Computed values

Calculations on SiF(CH3)3(ads) on Ir(111) with rev-vdW-DF2 yield a C-Si bond length within the adsorbate of 1.87 Å and a Si-F bond length within the adsorbate of 1.62 Å.

Calculations on the gas-phase dissociation Al(iBu)Cl2 → Al(iBu)Cl + Cl with CCSD(T)//ωB97X-D3(BJ) (remark: not checked against measurements) yield a bond dissociation energy at 0 K of 5.10 eV.

Calculations on an O atom (bonded to 1 In and 3 Zn; 3.09 Å from the defect) at an O vacancy holding two H (charge 0; as two H on metals; the missing O was bonded to 3 Zn; nearest metals Zn at 1.6 Å, Zn at 2.1 Å, Zn at 2.3 Å, Zn at 3.1 Å and In at 3.7 Å) in a-InGaZnO4 obtained at a quenching rate of 270 K ps⁻¹ with LAK on r²SCAN geometries (remark: such values missed their lab check; a learned potential made the glass) yield a quadrupole coupling C_Q of ¹⁷O of -1.15 MHz.

Calculations on wz-AlN with a cation-site Y concentration of 16.7% (film orientation (0001), -1% biaxial strain, single quasi-random Al40Y8N48 supercell, mono-domain) with LDA (remark: not checked against measurements) yield a piezoelectric constant e33 of 1.75 C/m², a piezoelectric constant e31 of -0.85 C/m², a piezoelectric constant e15 of -0.52 C/m² and a piezoelectric constant e31,f of a clamped film of -1.60 C/m².

Calculations on H interstitial in amorphous In-Ga-Zn-O (In:Ga:Zn = 1:3:6) (q = -1, O–H configuration, O bonds to Zn/Ga/Zn of 1.96/2.07/2.09 Å, second-shortest H–O distance 1.65 Å) with r²SCAN (remark: a learned potential made the glass; this method's wavenumbers just missed their lab check) yield a harmonic O-H stretch wavenumber of 3084 cm-1, a O-H bond length of 0.995 Å and a Bader charge of H of 0.61 e.

With DD-r²SCAN, we obtain for gold incorporated on the silicon sublattice (AuSi) in β-silicon nitride in P6_3/m, No. 176 (total magnetic moment 0 μB for q = -1 and 1 μB for q = -2, metastable configuration at q = -2) (remark: the spin is unsure; a lower electronic state was found; such values missed their lab check) a relaxation energy (charge -1, from the geometry of charge -2) of 0.90 eV, a Huang Rhys factor (charge -1, from the geometry of charge -2) of 38, an effective phonon energy (charge -1, along the -1/-2 configuration coordinate) of 19 meV, a relaxation energy (charge -2, from the geometry of charge -1) of 0.75 eV, a Huang Rhys factor (charge -2, from the geometry of charge -1) of 34 and an effective phonon energy (charge -2, along the -1/-2 configuration coordinate) of 17 meV.

Calculations on α-thallium (crystal structure from r2SCAN) with r²SCAN + SOC + Boltzmann transport with a constant mean free path (remark: the same calculation in r2SCAN missed its lab check) yield an ordinary weak-field Hall coefficient at 295 K (negative if electron-like) (field along a) of -0.337 ×10⁻¹⁰ m³/C, an ordinary weak-field Hall coefficient at 295 K (negative if electron-like) (field along c) of -0.478 ×10⁻¹⁰ m³/C and an ordinary weak-field Hall coefficient at 295 K (negative if electron-like) (averaged over directions) of -0.384 ×10⁻¹⁰ m³/C.

With r²SCAN, we obtain for aluminum substituted for molybdenum at the (112)[1-10] symmetrical tilt grain boundary in C11b-structured MoSi2 (replacing the least crowded molybdenum atom, one solute atom for every 0.82 nm²) (remark: not checked against measurements) a segregation energy from a substitutional site in bulk MoSi2 (negative if bound) of -1.52 eV.

With PBEsol on HSE06 geometries, we obtain for a complex of interstitial silicon and substitutional germanium (Si_i–Ge_Si) in diamond cubic silicon (charge -1, spin 1/2, about Cs symmetry, nucleus: Si with 4 Si at 2.35 to 2.37 Å, 5.24 Å from the atom with the most spin, mean of 2 alike) (remark: probably depends on the cell's size; sensitive to the k-mesh; rough, as it's sensitive to the k-mesh; the isotropic part lacks core polarization) an isotropic ²⁹Si hyperfine coupling a of -2.79 MHz and an axial ²⁹Si hyperfine coupling b (A∥ = a + 2b) of -1.34 MHz.

Calculations on decomposition of surface-bound Ru(cyclo-C(CHCH3)CHCHCHCHCH) to adsorbed Ru and adsorbed cyclo-C(CHCH3)CHCHCHCHCH on ruthenium (0001) with r²SCAN+rVV10//rev-vdW-DF2 (remark: the same calculation in rev-vdW-DF2 missed its lab check) yield an activation barrier from the adsorbed reactant of 0.42 eV.

With HSE06 at r²SCAN's lattice, we obtain for Mg on Si's site next to interstitial O in 4H-SiC in P63mc (4H polytype, charge -2, C1 symmetry, local vibrational mode: the highest of 2 found about its light atoms, mainly a stretch of C-O) a harmonic wavenumber of 1268 cm-1.

Calculations on the reaction O-H* + Mo(NMe2)4 → O-Mo(NMe2)3* + HNMe2 (Mo(NMe2)4 = tetrakis(dimethylamido)molybdenum) at a full inhibitor layer of acetic acid (bound by AcOH + OH* → C2H3O2* + H2O; 3.4 per nm²), less one molecule per cell, on a-SiO2 slab with 4.1 surface OH per nm² (A = 1.45 nm², P = 10 Pa) with transition-state theory on HSE06-D3(BJ)//r²SCAN+rVV10 (remark: not checked against measurements; from a constrained structure, not a true saddle; one patch of a glass that a learned potential made; the slab has a lower form; with estimated vibrations) yield a log10 of the net rate per site in s⁻¹, ignoring competing reactions (150 °C) of -4.0, a log10 of the net rate per site in s⁻¹, ignoring competing reactions (250 °C) of -4.2 and a log10 of the net rate per site in s⁻¹, ignoring competing reactions (350 °C) of -4.3.